DFT results

r2SCAN+rVV10 gives the reaction O-H* + APTES → O-Si(OEt)2(C3H8N)* + EtOH (APTES = (3-aminopropyl)triethoxysilane) on methylated amorphous SiO2 (a model of SiOCH), with 2.8 Si-CH3 and 1.4 OH per nm² (1.45 nm² cell) (remark: one patch of a glass that a learned potential made; the slab may have a lower form) a length of the new Si-O bond in the product of 1.63 Å.